Computed values

orthorhombic Mn₂SnSeS₃ (Amm2), element: Mn by r²SCAN+U+V => average linear-response Hubbard U (r2SCAN) 5.17 eV, r2SCAN linear-response inter-site V averaged over the ligands 0.30 eV